## IrCu2 (No. 139), (110) plane strained biaxially by -1.5%
CHGNet 0.3.0 (machine-learned potential) results
energy relative to the unstrained cell: 2.933 meV/atom
mean in-plane stress, positive in tension: -2.539 GPa

## PbSn2C3 (No. 156), -3% uniaxial deformation along [0001]
DFT-PBEsol results
remark: doubtful: the gap is so narrow that the bands may be crossed or inverted
calculated smallest direct gap: 0.127 eV

## InAl3O6 (R-3)
DFT-r2SCAN results
energy of formation: -2.81 eV/atom

## Ti2Nb3VN6 (No. 156), (0001) plane strained biaxially by +2%
DFT-PBEsol results
volume: 9.9 Å³/atom

## Mg3SeTe2 (No. 44)
DFT-PBEsol results
calculated smallest direct gap: 2.097 eV

## IrRhAl2 (No. 123), (001) plane strained biaxially by +1%
DFT (LDA) results
calculated band gap: 0.00 eV

## NaAlSi (No. 129), +1.5% uniaxial deformation along [001]
PET-MAD-S 1.6 (machine-learned potential) results
remark: without LO-TO splitting
top optical phonon: 399 cm-1

## Ti4GaC2Bi (P-6m2), -0.75% uniaxial strain along [0001]
RPBE results
density of states within about 0.2 eV of the Fermi level: 0.487 states/eV per atom
energy relative to the unstrained cell: 0.735 meV/atom
uniaxial stress, positive in tension: -1.361 GPa

## ZnSnO3 (No. 62)
r2SCANh results
calculated band gap: 2.53 eV
measured: ZnSnO3 (phase not stated): band gap 3.5 eV (1e+20 carriers per cm³)

## γ-Li3AsO4, (001) plane strained biaxially by +0.75%
PBE0@PBE results
calculated smallest direct gap: 6.794 eV

## NaRb3H4 (No. 47)
DFT (LDA) results
shear modulus (Hill average): 8.77 GPa
Young's modulus (Hill average): 22.11 GPa
Poisson's ratio (Hill average): 0.260
longitudinal speed of sound in a polycrystal: 3.170 km/s
transverse speed of sound in a polycrystal: 1.804 km/s

## rock-salt CdTe (No. 225)
DFT-PBEsol results
remark: doubtful
mean distance to the nearest neighbour: 2.993 Å

## TiHfSi (P63/mmc), +2.4% biaxial strain in the (0001) plane, other dimensions held
DFT (LDA) results
remark: doubtful
density of states within about 0.2 eV of the Fermi level: 0.413 states/eV per atom

## ZrTa3Si4 (Pmmm), on the lattice of NbTa3Si4
DFT-PBEsol results
density of states within about 0.2 eV of the Fermi level: 0.377 states/eV per atom

## Rh2S3 (R-3c), at 3 GPa
DFT-PBE results
calculated smallest direct gap: 0.651 eV
measured: Rh2S3 (orthorhombic, Pbcn) at ambient pressure: band gap 0.8 eV (thermal gap)

## Sr2PbNbO6 (No. 225)
MS2 results
remark: doubtful: it includes the strain energy of another functional's geometry
energy of formation: -2.43 eV/atom